Calculated properties

Calculations on n-type conduction in potassium barium orthophosphate (KBaPO4) (Pnma) with r2SCAN with spin–orbit coupling yield a Seebeck coefficient at 900 K and a carrier concentration of 1e+18 cm⁻³ of -546 μV/K, a Seebeck coefficient at 900 K and a carrier concentration of 1e+19 cm⁻³ of -349 μV/K and a Seebeck coefficient at 900 K and a carrier concentration of 1e+20 cm⁻³ of -166 μV/K.
With HSE06 with spin–orbit coupling, we obtain for n-type conduction in lithium hexahydroxyplatinate (Li2Pt(OH)6) (P-3) a Seebeck coefficient at 900 K and a carrier concentration of 1e+18 cm⁻³ of -794 μV/K, a Seebeck coefficient at 900 K and a carrier concentration of 1e+19 cm⁻³ of -595 μV/K, a Seebeck coefficient at 900 K and a carrier concentration of 1e+20 cm⁻³ of -398 μV/K and a Seebeck coefficient at 900 K and a carrier concentration of 1e+21 cm⁻³ of -208 μV/K.
With r2SCAN with spin–orbit coupling, we obtain for n-type conduction in BaSi(AsO4)2 (C2/m) a Seebeck coefficient at 900 K and a carrier concentration of 1e+18 cm⁻³ of -545 μV/K, a Seebeck coefficient at 900 K and a carrier concentration of 1e+19 cm⁻³ of -348 μV/K and a Seebeck coefficient at 900 K and a carrier concentration of 1e+20 cm⁻³ of -165 μV/K.
With HSE06 with spin–orbit coupling, we obtain for n-type conduction in niobium dioxide fluoride (NbO2F) (Ima2) a Seebeck coefficient at 900 K and a carrier concentration of 1e+18 cm⁻³ of -700 μV/K, a Seebeck coefficient at 900 K and a carrier concentration of 1e+19 cm⁻³ of -502 μV/K, a Seebeck coefficient at 900 K and a carrier concentration of 1e+20 cm⁻³ of -304 μV/K and a Seebeck coefficient at 900 K and a carrier concentration of 1e+21 cm⁻³ of -121 μV/K.
Calculations on n-type conduction in Ca3InP3 (Pnma) with r2SCAN with spin–orbit coupling yield a Seebeck coefficient at 900 K and a carrier concentration of 1e+18 cm⁻³ of -576 μV/K, a Seebeck coefficient at 900 K and a carrier concentration of 1e+19 cm⁻³ of -379 μV/K, a Seebeck coefficient at 900 K and a carrier concentration of 1e+20 cm⁻³ of -192 μV/K and a Seebeck coefficient at 900 K and a carrier concentration of 1e+21 cm⁻³ of -60 μV/K.
Calculations on n-type conduction in C4H5LiO2 (C2/c) with HSE06 with spin–orbit coupling (remark: The electrons are so heavy that they may hop rather than move in bands, which the calculation assumes) yield a Seebeck coefficient at 900 K and a carrier concentration of 1e+18 cm⁻³ of -794 μV/K, a Seebeck coefficient at 900 K and a carrier concentration of 1e+19 cm⁻³ of -596 μV/K, a Seebeck coefficient at 900 K and a carrier concentration of 1e+20 cm⁻³ of -396 μV/K and a Seebeck coefficient at 900 K and a carrier concentration of 1e+21 cm⁻³ of -192 μV/K.
Calculations on holes in Ba2Y2O5 (P4/mmm) with r2SCAN with spin–orbit coupling yield a Seebeck coefficient at 900 K and a carrier concentration of 1e+18 cm⁻³ of 789 μV/K, a Seebeck coefficient at 900 K and a carrier concentration of 1e+19 cm⁻³ of 591 μV/K, a Seebeck coefficient at 900 K and a carrier concentration of 1e+20 cm⁻³ of 395 μV/K and a Seebeck coefficient at 900 K and a carrier concentration of 1e+21 cm⁻³ of 219 μV/K.
With HSE06 with spin–orbit coupling, we obtain for holes in Si2BP (I-42d) a Seebeck coefficient at 900 K and a carrier concentration of 1e+18 cm⁻³ of 565 μV/K, a Seebeck coefficient at 900 K and a carrier concentration of 1e+19 cm⁻³ of 467 μV/K, a Seebeck coefficient at 900 K and a carrier concentration of 1e+20 cm⁻³ of 276 μV/K and a Seebeck coefficient at 900 K and a carrier concentration of 1e+21 cm⁻³ of 116 μV/K.